HSEsol gives a N substitutional on C (next to 3 Nb and 3 V) in V2NbTa2C5 (No. 166) (sublattice concentration 1/20) (remark: doubtful: the cells may differ in a second way, such as a distortion that only some of them made, so their differences needn't come from the stated change) a density of states within about 0.4 eV of the Fermi energy of 0.256 states/eV per atom. optB88-vdW gives Ni substituting for Al (site 1 of 2) in AgAl4 (I4/m) (1 in 32) a density of states within about 0.4 eV of the Fermi energy of 0.338 states/eV per atom. PBEsol predicts that neutral Ti on the Mo site in Ti3Mo2Al (No. 123) (simulation box of 24 atoms) has a density of states within about 0.4 eV of the Fermi energy of 1.001 states/eV per atom. PBEsol predicts that PtCu4Ni2 (No. 2) has a density of states within about 0.4 eV of the Fermi energy of 0.896 states/eV per atom and a ΔE_mix vs. R-3 PtNi6 and R-3 PtCu6 of 14.33 meV/atom. rVV10 predicts that a Ni substitutional on Ti in 1T-titanium disulfide (No. 164) (sublattice concentration 1/9) has a density of states within about 0.4 eV of the Fermi energy of 0.314 states/eV per atom. r2SCAN+SOC predicts that Cs2Lu2Bi2S (I4/mmm) has a density of states within about 0.4 eV of the Fermi energy of 0.193 states/eV per atom. TM gives Pt7Ag5 (P2/m) a density of states within about 0.4 eV of the Fermi energy of 0.845 states/eV per atom. r2SCAN gives a Sb substitutional on Sn (next to 4 Ge) in Sn2Si4CGe5 (No. 146) (25% Sb-doped) a density of states within about 0.4 eV of the Fermi energy of 0.233 states/eV per atom. GFN1-xTB (tight binding) predicts that a neutral S vacancy (site 5 of 5) in Mo3ReS5Se3 (No. 8) (simulation box of 24 atoms) (remark: doubtful: it relaxed to a cell whose proportions differ from the given one's by over 8%) has a density of states within about 0.4 eV of the Fermi energy of 0.406 states/eV per atom. TPSS predicts that Au substituting for Rh (site 1 of 3) in IrRh5Pt4 (P4/mmm) (20% Au) has a density of states within about 0.4 eV of the Fermi energy of 1.411 states/eV per atom. r2SCAN+SOC gives a neutral In interstitial in Ag15InSn4 (P4/mmm) (40-atom cell) a density of states within about 0.4 eV of the Fermi energy of 0.308 states/eV per atom. N12 predicts that neutral Nb on the Ti site in TiNbCo5Al (No. 25) (simulation box of 32 atoms) has a density of states within about 0.4 eV of the Fermi energy of 0.793 states/eV per atom. HSE06 gives a Gd substitutional on Mo in α-molybdenum diboride (No. 191) (sublattice concentration 1/8) a density of states within about 0.4 eV of the Fermi energy of 0.348 states/eV per atom, a spin polarization P close to the Fermi level of -0.56 %, a total spin magnetic moment of the cell of 6.639 μB and a maximum spin magnetic moment on a single atom of 6.946 μB. HSE06 gives Ca3Sn (No. 194) a density of states within about 0.4 eV of the Fermi energy of 0.302 states/eV per atom. HISS predicts that Zn substituting for In in CaInB2O6 (R-3) (1 in 4) has a density of states within about 0.4 eV of the Fermi energy of 0.289 states/eV per atom. rVV10 predicts that a N substitutional on Te in V2Te (No. 129) (sublattice concentration 1/8) has a density of states within about 0.4 eV of the Fermi energy of 0.852 states/eV per atom. BEEF-vdW predicts that AgSnSiGeTe4 (P2/m) has a density of states within about 0.4 eV of the Fermi energy of 0.406 states/eV per atom. r2SCAN predicts that Cu substituting for Pt in NbRuPt2 (P4/mmm) (6.25% Cu) has a density of states within about 0.4 eV of the Fermi energy of 0.526 states/eV per atom. LDA gives VZn7 (No. 225) a density of states within about 0.4 eV of the Fermi energy of 0.473 states/eV per atom. HSE06 predicts that a neutral Sc vacancy (15-fold site) in Sc5As3 (No. 193) (simulation box of 48 atoms) has a density of states within about 0.4 eV of the Fermi energy of 0.561 states/eV per atom. PBEsol gives a neutral Ti vacancy (next to 2 C and 4 N) in Ti3NbC2N2 (No. 65) (simulation box of 32 atoms) a density of states within about 0.4 eV of the Fermi energy of 0.293 states/eV per atom. vdW-DF3-opt2 predicts that a neutral O interstitial in Sr4Mg3 (P6/mmm) (42-atom cell) has a density of states within about 0.4 eV of the Fermi energy of 1.046 states/eV per atom. WC predicts that La2PdAu3Ge4 (No. 99) has a density of states within about 0.4 eV of the Fermi energy of 0.392 states/eV per atom. optB88-vdW predicts that a Ge substitutional on Ga in TaRuRhGa (No. 119) (sublattice concentration 1/8) has a density of states within about 0.4 eV of the Fermi energy of 0.334 states/eV per atom.